Ta5Ga2Sn in Fmmm by r2SCAN => ε1 at 633 nm 5.8, imaginary part of the dielectric function at 633 nm 22